Computed values

crystal, case, functional, remark, result
amorphous InGaZnO4, "O atom (bonded to 1 In and 2 Ga; 3.89 Å from the defect) at interstitial H (charge -1; as a hydroxyl; nearest metals Zn at 2.3 Å, Ga at 2.3 Å, Ga at 2.5 Å, Ga at 2.6 Å and Zn at 2.9 Å)", r²SCAN, "such values missed their lab check; a learned potential made the glass; it may ionize in a larger cell; metals trap two of the electrons, and in HSE06 such forms are almost never as stable as charge +1", ¹⁷O NMR quadrupolar coupling parameter C_Q 4.63 MHz; asymmetry parameter of the nuclear quadrupole interaction 0.34
"amorphous mixed oxide of indium, gallium and zinc in the atomic proportions 1:1:2", "O atom (bonded to 1 Ga and 3 Zn; 3.89 Å from the defect) at interstitial H (charge -1; as H on metal; nearest metals Zn at 1.7 Å, In at 1.9 Å, Zn at 2.3 Å, Zn at 2.9 Å and Ga at 3.1 Å)", LAK on r²SCAN geometries, such values missed their lab check; a learned potential made the glass; usually not the lowest form at this charge; includes a lasting rearrangement of the glass, ¹⁷O NMR quadrupolar coupling parameter C_Q -1.01 MHz